First-principles data

PBEsol run on wurtzite BeO [P63mc, hexagonal], interstitial nitrogen atom (N_i), charge state -1 finished: distance between N and its 4th closest Be neighbour = 1.99 Å, spring constant along the line from nitrogen to the 4th closest beryllium atom = -0.2 eV/Å²